According to SOGGA, BiSc3SbTe [C2] (remark: doubtful: it includes the strain energy of another functional's geometry) has an energy of mixing from Sc3Sb2Te and Sc3Bi2Te in the C2/c structure of 0.127 meV/atom.